First-principles data

Formula  Symmetry  System  Method  Remark  Highest Γ-point phonon frequency [cm⁻¹]
orthorhombic SbAsS3  Pmn2_1  -  rVV10  without LO-TO splitting  345
LaAg2GeSi  I4mm  +2.4% biaxial strain in the (001) plane  r²SCAN  without LO-TO splitting  347
In3Al2P3As2  Imm2  -1% biaxial strain in the (001) plane  GFN1-xTB (tight binding)  without LO-TO splitting  399
LaScNi2Sn2  P-3m1  -  HISS  without LO-TO splitting  242
monoclinic La4Al4SeS  C2/m  -  r²SCAN  without LO-TO splitting  408
orthorhombic Ge3Pb2C3  Fmm2  -  r²SCAN  without LO-TO splitting  619
monoclinic GaAlS2Se  Cm  (100) in-plane biaxial strain of +1%, no out-of-plane cell relaxation  PBEsol  without LO-TO splitting  483
tetragonal FePt2In  P4/mmm  -  SOGGA  not the ground state; without LO-TO splitting  250
rhombohedral KInCl3  R3  (0001) in-plane biaxial strain of -1%  PBEsol  without LO-TO splitting  249
monoclinic CsHS  P2_1/m  -  r²SCAN  without LO-TO splitting  2662
trigonal Li2SrPbBi2  P-3m1  -  SevenNet-l3i5 (machine-learned potential)  without LO-TO splitting  235
monoclinic SrV2O6  C2/m  -  CHGNet 0.3.0+D3(BJ) (machine-learned potential)  without LO-TO splitting  883
KTlCu4Nb2S8  Pm  -  r²SCAN  without LO-TO splitting  445
hexagonal AgCuAl  P-6m2  -  PBEsol  without LO-TO splitting  297
rhombohedral Al2GaN3  R3  -  PBEsol  without LO-TO splitting  704
trigonal CaRhO6I  P312  -  AM05  without LO-TO splitting  654